When Ti6FeS2 (space group P-62m) is calculated with r2SCAN, the B0 is 146 GPa.
We ran r²SCAN+rVV10 on monoclinic Ba₃SrCu₂ (space group C2/m) and found that its B0 is 12 GPa.
We ran r2SCAN on rhombohedral ZnGaAsS (space group R3m) and found that its B0 is 74 GPa.
When tetragonal RuCuSn₄ (space group I4/mcm) is calculated with r2SCAN, the B0 is 102 GPa.
When cubic zinc aluminum telluride (space group Fd3̄m) is calculated with r²SCAN+rVV10, the B0 is 58 GPa.
When V3Co2Rh3 (space group Immm) is calculated with r2SCAN, the B0 is 197 GPa.
We ran r2SCAN on La(HCO2)3 (space group R3m) and found that its B0 is 76 GPa.
When tetragonal Nb₄NiB (space group P4/mcc) is calculated with r2SCAN, the B0 is 213 GPa.